{"compound": "Ag₄Cd", "space_group": "Immm", "system": "on the lattice of Ag4Zn", "method": "PBEsol", "min. optical phonon freq. at Γ (imag. as negative) [cm⁻¹]": 66.01}
{"compound": "Sn₂Ge₃C", "space_group": "P3m1", "system": "-1.2% biaxial strain in the (10-10) plane", "method": "PBEsol", "min. optical phonon freq. at Γ (imag. as negative) [cm⁻¹]": 39.69}
{"compound": "Ba₃SnS₄", "space_group": "Pmm2", "system": "at 8 GPa", "method": "r²SCAN", "min. optical phonon freq. at Γ (imag. as negative) [cm⁻¹]": 30.64, "average high-frequency dielectric constant": 6.846, "directionally averaged long-wavelength refractive index": 2.616}
{"compound": "MgCdMo2N4", "space_group": "P-3m1", "method": "PET-OMat-S (machine-learned potential)", "min. optical phonon freq. at Γ (imag. as negative) [cm⁻¹]": 56.24}